At the LDA level, Ta2ScYO8 (P2) (+1.5% biaxial strain in the (001) plane, other dimensions held) shows a CBM effective mass of 1.84 mₑ.
According to WC, CsO (Immm) (+1% uniaxial strain along [001]) has a CBM effective mass of 0.57 mₑ.
At the PBEsol level, α-quartz-type AlPO4 (-1.5% uniaxial strain along [11-20]) shows a CBM effective mass of 0.51 mₑ.
At the WC level, ordered Sn0.5Ge0.25Si0.25O2 (Cmm2) (+2% biaxial strain in the (001) plane) shows a CBM effective mass of 0.20 mₑ.
At the RPBE level, ordered CsCaCl2.5Br0.5 (Cmmm) shows a CBM effective mass of 0.75 mₑ.
At the TASK level, PtHfSi (F-43m) shows a CBM effective mass of 1.01 mₑ.
At the GLLB-SC level, ordered Cd0.25Mg0.5Zn0.25S0.75Se0.25 (Cm) (+2.4% biaxial strain in the (001) plane, other dimensions held) shows a CBM effective mass of 0.23 mₑ.
At the revTPSS level, ordered Ba0.25Ca0.75O (C2/m) (remark: doubtful) shows a CBM effective mass of 0.53 mₑ.
At the rSCAN level, TiO2 (Fm-3m) (on the lattice of HfO2) shows a CBM effective mass of 1.03 mₑ. Experimentally, unstrained TiO2 (anatase, I41/amd) has an electron mass of 1 m_e (approximate).
According to GLLB-SC, a two-dimensional crystal of As2S3 has a CBM effective mass of 0.93 mₑ.
At the SCAN level, ordered In0.25Sc0.75N (Pm) (on the lattice of InGa3N4) shows a CBM effective mass of 0.47 mₑ.
At the LDA level, TaLi7O6 (R3) (remark: doubtful) shows a CBM effective mass of 2.30 mₑ.
At the r²SCAN+rVV10 level, MgCdPb2O4 (I4mm) (+1.6% biaxial strain in the (001) plane, other dimensions held) shows a CBM effective mass of 0.38 mₑ.
According to LDA, SnHfSSe3 (P3m1) (+1% biaxial strain in the (0001) plane) has a CBM effective mass of 0.39 mₑ.
At the PBEsol level, rock-salt SrSe (Fm-3m) (+2% biaxial strain in the (001) plane) (remark: doubtful) shows a CBM effective mass of 0.39 mₑ.
According to PBE+D3(BJ), orthorhombic CaH2 (-0.8% biaxial strain in the (010) plane) (remark: doubtful: the result may have an error that comes from the set-up or the analysis) has a CBM effective mass of 0.76 mₑ.
According to PBE, a two-dimensional crystal of Bi2SeTe2 (+2% uniaxial strain in its plane, at right angles to a shortest lattice vector, other dimensions held) has a CBM effective mass of 0.10 mₑ.
According to LDA, ordered Sc0.5In0.25Al0.25N (Pmmm) (at 5 GPa) has a CBM effective mass of 0.24 mₑ.
At the BLYP level, TiSiO4 (F-43m) (at 6 GPa) shows a CBM effective mass of 3.44 mₑ.
At the LDA level, orthorhombic SiSe2 (Ibam) shows a CBM effective mass of 0.65 mₑ.
At the vdW-DF-cx level, PbCs2GeI6 (Fm-3m) (+1% biaxial strain in the (001) plane) shows a CBM effective mass of 0.12 mₑ.
At the PBE+D3+SOC level, trigonal Se (+2% uniaxial strain along [11-20]) (remark: doubtful: it relaxed to a cell whose proportions differ from the given one's by over 8%) shows a CBM effective mass of 0.09 mₑ.
At the LDA level, SnBr4 (P21/c) (+2.25% shear strain between [010] and [001]) shows a CBM effective mass of 0.52 mₑ.
According to r2SCAN, GaYO3 (P3m1) has a CBM effective mass of 0.30 mₑ.